First-principles data

| Formula | Space group | Case | Method | Result |
|---|---|---|---|---|
| triclinic Pd5S2 | P-1, No. 2 | - | r²SCAN | lattice constant a 5.488 Å; lattice parameter b 5.828 Å; c 7.352 Å |
| monoclinic Mo2O9Zn3 | P2_1/m, No. 11 | Ti substituting for Zn (Ti_Zn) (site 2 of 3), 1 out of 6 | r²SCAN | lattice constant a 7.764 Å; lattice parameter b 7.076 Å; c 8.383 Å; average distance from the impurity site to the 5 nearest atoms 1.966 Å; relative change in volume per atom 0.255 % |
| orthorhombic O4Ti2V | Fdd2, No. 43 | - | PBEsol | lattice constant a 9.469 Å; lattice parameter b 10.01 Å; c 5.785 Å; calculated density 5.104 g/cc; mean nearest-neighbour distance 2.000 Å; minimum nearest-neighbour distance 1.980 Å |
| chalcopyrite CuAlS2 | I-42d | Hg substituting for Cu, 6.25% Hg | r²SCAN | lattice constant a 5.338 Å; c 10.50 Å; average distance from the impurity site to the 4 nearest atoms 2.686 Å; relative change in volume per atom 1.813 % |